Q: What does MACE-MPA-0 (machine-learned potential) give for ordered Zn0.5Hg0.5Te [P4/mmm]?
A: The GH is 16.35 GPa, the E_Hill is 43.86 GPa, the C11 is 67.20 GPa, the C12 is 37.42 GPa, the C13 is 33.34 GPa and the C33 is 71.12 GPa.

Q: What does r2SCAN+D3(BJ) give for Ag2 Au1 Sn1 [P3m1] (+1% equibiaxial strain in (0001))?
A: The calculated bandgap energy is 0.0 eV.